Compound, Symmetry, Case, Theory, Remark, Result, experimental value
monoclinic ordered Ge0.375Si0.625, "Cm, no. 8", +1.5% axial strain in the [100] direction, GFN1-xTB (tight binding), doubtful: the gap is so narrow that the bands may be inverted, directionally averaged hole effective mass (harmonic mean) 0.192 m_e, -
orthorhombic B5 Ga1 N4 P2, "Amm2, no. 38", -, PBE+D3(BJ), doubtful, directionally averaged hole effective mass (harmonic mean) 0.490 m_e, -
orthorhombic Br3 Cl3 Cs2 Pb2, "Pmmm, no. 47", -, GGA-PBE, -, directionally averaged hole effective mass (harmonic mean) 0.144 m_e, -
monoclinic C1 Ge1 Rb4 S2 Si2, "Cm, no. 8", +0.8% axial strain in the [100] direction, GGA-PBE, doubtful, directionally averaged hole effective mass (harmonic mean) 1.875 m_e, -
rhombohedral Ga1 In3 S2 Se2, "R3m, no. 160", -1.5% biaxial strain parallel to (0001), PBE+D3(BJ), -, directionally averaged hole effective mass (harmonic mean) 0.277 m_e, -
trigonal Cd1 Hg1 Se4 Zn2, "P3m1, no. 156", -, GGA-PBE, doubtful: the gap is so narrow that the bands may be inverted, directionally averaged hole effective mass (harmonic mean) 0.093 m_e, -
monoclinic K2 Se5 Sn2, "C2/c, no. 15", -, GGA-PBEsol, -, directionally averaged hole effective mass (harmonic mean) 0.996 m_e, -
S1 Sb2 Te2, -, "two-dimensional crystal, +1.2% equibiaxial in-plane strain", r²SCAN, doubtful, directionally averaged hole effective mass (harmonic mean) 3.732 m_e, -
monoclinic ordered WSe0.25Te1.75, "Pm, no. 6", -, rev-vdW-DF2, doubtful, directionally averaged hole effective mass (harmonic mean) 1.453 m_e, -
Sr2ZrSnO6, I4/m, "+1.5% biaxial strain in the (001) plane, other dimensions held", GGA-PBEsol, doubtful, directionally averaged hole effective mass (harmonic mean) 2.218 m_e, -
T2-MgAl2C2, "P-3m1, no. 164", -0.8% biaxial strain parallel to (11-20), DFT-LDA, -, directionally averaged hole effective mass (harmonic mean) 0.621 m_e; E_strained − E_unstrained 1.491 meV atom⁻¹; mean in-plane stress (negative in compression) -2.619 GPa, -
SiC, P3m1, +3% uniaxial strain along [0001], GFN1-xTB (tight binding), -, directionally averaged hole effective mass (harmonic mean) 0.905 m_e; E_strained − E_unstrained 13.00 meV atom⁻¹; uniaxial stress (tension positive) 12.12 GPa, "unstrained SiC (4H, P63mc): hole mass = 1 m_e (density-of-states)"
tetragonal O6 Pb1 Sr1 Ti2, "P4/mmm, no. 123", +0.75% biaxial strain parallel to (001), revTPSS, doubtful, directionally averaged hole effective mass (harmonic mean) 1.616 m_e, -
monoclinic Ga1 Li1 O4 Si1, "C2/m, no. 12", -, DFT-LDA, doubtful, directionally averaged hole effective mass (harmonic mean) 1.696 m_e, -
trigonal Br2 Cl1 Li1 Na2, "P3m1, no. 156", -, GGA-PBE, -, directionally averaged hole effective mass (harmonic mean) 1.103 m_e, -
trigonal Al3 B1 Ga2 N6, "P3m1, no. 156", -, GGA-PBE, -, directionally averaged hole effective mass (harmonic mean) 0.677 m_e, -